{"formula": "isolated system of one neutral sodium atom and one neutral niobium atom", "case": "stationary Na atom bombarded by Nb at the stated lab energy, classical treatment, repulsive wall only, lowest state found", "xc": "scalar-relativistic r²SCAN", "remark": "not checked against measurements", "nuclear stopping power per unit atomic number density at 504 eV [eV Å²]": 554, "nuclear stopping power per unit atomic number density at 1512 eV [eV Å²]": 916, "nuclear stopping power per unit atomic number density at 5041 eV [eV Å²]": 1520, "nuclear stopping power per unit atomic number density at 15124 eV [eV Å²]": 2120}
{"formula": "an isolated pair of neutral Mn and Te atoms", "case": "lowest electronic state found, classical scattering by the repulsive part of the potential, Te striking Mn at rest, by laboratory energy", "xc": "scalar-relativistic r²SCAN", "remark": "not checked against measurements", "nuclear stopping power per unit atomic number density at 332 eV [eV Å²]": 639, "nuclear stopping power per unit atomic number density at 997 eV [eV Å²]": 1190, "nuclear stopping power per unit atomic number density at 3323 eV [eV Å²]": 2080, "nuclear stopping power per unit atomic number density at 9968 eV [eV Å²]": 3280}
{"formula": "an isolated pair of neutral Sn and Ta atoms", "case": "lowest electronic state found, classical scattering by the repulsive part of the potential, Ta striking Sn at rest, by laboratory energy", "xc": "scalar-relativistic r²SCAN", "remark": "not checked against measurements", "nuclear stopping power per unit atomic number density at 252 eV [eV Å²]": 668, "nuclear stopping power per unit atomic number density at 757 eV [eV Å²]": 1290, "nuclear stopping power per unit atomic number density at 2524 eV [eV Å²]": 2470, "nuclear stopping power per unit atomic number density at 7573 eV [eV Å²]": 4180}
{"formula": "isolated system of one neutral helium atom and one neutral bromine atom", "case": "stationary He atom bombarded by Br at the stated lab energy, classical treatment, repulsive wall only, lowest state found", "xc": "scalar-relativistic r²SCAN", "remark": "not checked against measurements", "nuclear stopping power per unit atomic number density at 2096 eV [eV Å²]": 277, "nuclear stopping power per unit atomic number density at 6289 eV [eV Å²]": 407, "nuclear stopping power per unit atomic number density at 20963 eV [eV Å²]": 501, "nuclear stopping power per unit atomic number density at 62889 eV [eV Å²]": 536}